layered hexagonal (held flat) Al0.75Sc0.25N with La on 4.17% of the cation sites, stress-free, one quasi-random Al34Sc12La2N48 cell by r2SCAN+rVV10 → effective coordination number of nitrogen 4.3, mean interatomic distance from N to its bonded neighbors 2.003 angstrom
perovskite-type CaTiO3 in which tin replaces 2 of the titanium atoms in 8 formula units, 1 SQS cell, unstressed, sp. gr. P21, apc ≤ bpc ≤ cpc, monodomain, 0 K, const. strain by DFT-PBEsol (remark: the same calculation in r2SCAN+rVV10 missed its lab check; a very soft mode makes the permittivity uncertain along one axis; functionals disagree over twofold along one direction; r2SCAN+rVV10 overestimates undoped CaTiO3's permittivity) → orientationally averaged static dielectric constant 476, zero-frequency relative permittivity along a 104, b-axis static dielectric constant 1210, static relative permittivity along the c axis 110
a-InGaZnO4, In atom (bonded to 6 O; 3.48 Å from the defect) at interstitial H (charge +1; as a hydroxyl; nearest metals In at 2.4 Å, Zn at 2.5 Å, Zn at 2.6 Å, In at 2.6 Å and Ga at 2.7 Å) by DFT-r2SCAN (remark: not checked against measurements; a learned potential made the glass; without the cell's charged background, about 0.2 eV higher per unit of positive charge; with the core hole its sign may differ) → In 1s binding energy shift in the initial-state approximation, relative to the In mean in the pristine film 0.15 eV, initial-state indium 1s core-electron binding energy minus that of the same atom without the defect 0.05 eV
Rh (Fm-3m, No. 225), freestanding (111) thin film (t = 0.22 nm), 1 monolayer by RPBE on rescaled r2SCAN geometries (remark: this method missed its lab check on elements' work functions) → work function 5.37 eV
nitrogen-containing SiO2 on the (110) surface of silicon, Si atom (bonded to 3 Si at 2.34 to 2.37 Å; 0.0 Å from the defect's centre; 0.4 Å into the Si from the interface) at a Si dangling bond (backed by three Si, a centre of the Pb family) (charge -1; 0.4 Å into the Si from the interface) in a stack by r2SCAN ΔSCF on HSE06 geometries (remark: atoms' shifts narrowly missed their lab check; one small model of the interface; the frozen core made Si's shifts 12% too large in test molecules) → ΔEB(Si 2p) relative to the same atom in the defect-free system -1.52 eV
non-crystalline In–Ga–Zn oxide with [In]:[Ga]:[Zn] = 1:1:2, O atom (neighbours Zn at 2.01 Å (which has 4 O), In at 2.08 Å (4 O), In at 2.19 Å (6 O), In at 2.20 Å (6 O); 4.0 Å from the defect) at an O vacancy holding one H (charge 0; as H on metal; the missing O was bonded to 1 In and 2 Zn; nearest metals Zn at 1.8 Å, Zn at 2.2 Å, Zn at 2.8 Å, In at 3.0 Å and Zn at 3.3 Å) by LAK on r2SCAN geometries (remark: not checked against measurements; a learned potential made the glass; it may ionize in a larger cell; this form is never the stable one in HSE06) → A_iso(¹⁷O) -82.0 MHz, principal ¹⁷O HFCC (smallest in magnitude) -72.0 MHz, ¹⁷O HFC tensor principal value of intermediate magnitude -72.0 MHz, ¹⁷O HFC tensor principal value of greatest magnitude -102 MHz
indium gallium oxide (amorphous, 1 In per 1 Ga), Ga atom (bonded to 4 O; 3.78 Å from the defect) at interstitial H (charge +1; as a hydroxyl; nearest metals In at 2.7 Å, Ga at 2.7 Å, In at 2.7 Å, Ga at 2.8 Å and In at 2.9 Å) by HSE06 on r2SCAN geometries (remark: such values missed their lab check; a learned potential made the glass; includes a lasting rearrangement of the glass) → gallium-71 quadrupolar coupling C_Q 8.2 MHz
Mo-doped (11-24)[1-100] symmetric tilt GB in hcp Ru, on the Ru site under the strongest compression, 1 solute/0.65 nm² by DFT-r2SCAN (remark: this method missed its lab check) → solute segregation energy, referenced to a substitutional site in bulk Ru (negative values favour segregation) -0.06 eV